Calculated properties

According to PBE+D3(BJ), the (11-20) facet of calcium silver arsenide (CaAgAs) (P63/mmc) (film thickness 11.1 Å) has an E_vac − E_VBM of 3.9 eV.